[HSE06] monoclinic ZrO2 [P2_1/c], Ti at the Zr position (TiZr), q = -1, S = 1/2, approximately C1 symmetry: total spin population on the O atoms = 0.07 electrons, total spin population on the Ti atoms = 0.90 electrons, total spin population on the Zr atoms = 0.02 electrons